Task: estimate the DFT-HSE06 result for blue gold (AuIn2) (under biaxial strain of +1% in the (110) plane).
Answer: lowest optical phonon at the zone centre (negative if imaginary) 108.5 cm⁻¹

Q: What does DFT-HSE06 give for Ca2RuZn3 in R-3m?
A: The lowest optical phonon at the zone centre (negative if imaginary) is 102.9 cm⁻¹.

Task: estimate the DFT-r2SCAN result for ordered Si0.5Ge0.375Sn0.125 in R3m.
Answer: lowest optical phonon at the zone centre (negative if imaginary) 51.60 cm⁻¹

Q: What does DFT-PBEsol give for GaAl3BAs5 in R3m (under biaxial strain of +1.5% in the (0001) plane)?
A: The lowest optical phonon at the zone centre (negative if imaginary) is 46.75 cm⁻¹.

Task: estimate the DFT-r2SCAN result for AuBi in Cmcm.
Answer: lowest optical phonon at the zone centre (negative if imaginary) 50.45 cm⁻¹

Q: What does DFT-r2SCAN give for MgHg4Se4Te in I-4m2 (+1.2% biaxial strain in the (001) plane)?
A: The lowest optical phonon at the zone centre (negative if imaginary) is 11.86 cm⁻¹.

Task: estimate the PET-OMat-S (machine-learned potential) result for HfMoC in P31m.
Answer: lowest optical phonon at the zone centre (negative if imaginary) 84.14 cm⁻¹

Task: estimate the DFT-r2SCAN result for TaTi2SiC4 in P3m1 (pressure: 4.5 GPa).
Answer: lowest optical phonon at the zone centre (negative if imaginary) 92.33 cm⁻¹

Task: estimate the DFT-PBEsol result for Ga2Al3P3As2 in Imm2 (pressure: 2 GPa).
Answer: lowest optical phonon at the zone centre (negative if imaginary) 76.40 cm⁻¹, mean electronic relative permittivity 9.679 and long-wavelength refractive index (mean over directions) 3.111

Q: What does DFT-PBEsol give for ZrPt2Cu in I4/mmm?
A: The lowest optical phonon at the zone centre (negative if imaginary) is 117.3 cm⁻¹.

Task: estimate the DFT-HSE06 result for LaCu5F8 in I-4m2.
Answer: lowest optical phonon at the zone centre (negative if imaginary) -58.55 cm⁻¹

Task: estimate the DFT-r2SCAN result for Sn2As2Te5 in Cm (using the Sn2Sb2Te5 cell parameters).
Answer: lowest optical phonon at the zone centre (negative if imaginary) -90.69 cm⁻¹

Q: What does PET-OMat-S (machine-learned potential) give for CsYSeTe in R3m?
A: The lowest optical phonon at the zone centre (negative if imaginary) is 50.77 cm⁻¹.

Task: estimate the DFT (LDA) result for Pb2CdS3 in P-3m1.
Answer: lowest optical phonon at the zone centre (negative if imaginary) 53.11 cm⁻¹

Task: estimate the PET-OMat-S (machine-learned potential) result for ZnSbSe in Pmn21 (remark: doubtful: it relaxed to a cell whose proportions differ from the given one's by over 8%).
Answer: lowest optical phonon at the zone centre (negative if imaginary) 38.86 cm⁻¹

Q: What does DFT-r2SCAN give for BaHfBi2 in R-3m (-1% biaxial strain in the (0001) plane)?
A: The lowest optical phonon at the zone centre (negative if imaginary) is 71.81 cm⁻¹.

Task: estimate the r2SCAN+D3(BJ) result for TiSe2 (titanium diselenide) in P6_3mc ((0001) biaxial strain, ε∥ = +1.6%, ε⊥ = 0).
Answer: lowest optical phonon at the zone centre (negative if imaginary) 20.73 cm⁻¹

Q: What does DFT-PBEsol give for TiIrGe in P-6m2 (uniaxial [0001] strain of +1.5%, laterally clamped)?
A: The lowest optical phonon at the zone centre (negative if imaginary) is 106.1 cm⁻¹.

Q: What does DFT-r2SCAN give for D022 niobium trialuminide (under biaxial strain of -0.8% in the (110) plane)?
A: The lowest optical phonon at the zone centre (negative if imaginary) is 179.3 cm⁻¹.

Task: estimate the vdW-DF2 result for trigonal Se in P3121 (remark: doubtful: it relaxed to a cell whose proportions differ from the given one's by over 8%).
Answer: lowest optical phonon at the zone centre (negative if imaginary) 92.49 cm⁻¹

Task: estimate the DFT (LDA) result for MgCd2STe2 in I-4m2.
Answer: lowest optical phonon at the zone centre (negative if imaginary) 37.70 cm⁻¹

Q: What does HISS give for Pd2InTi in P4/mmm?
A: The lowest optical phonon at the zone centre (negative if imaginary) is 98.23 cm⁻¹.

Task: estimate the PET-OMat-S (machine-learned potential) result for Y4Ti4Sn3Ge in I4mm.
Answer: lowest optical phonon at the zone centre (negative if imaginary) 76.24 cm⁻¹

Task: estimate the DFT-r2SCAN result for HfIr2Si2 in I4/mmm.
Answer: lowest optical phonon at the zone centre (negative if imaginary) 76.35 cm⁻¹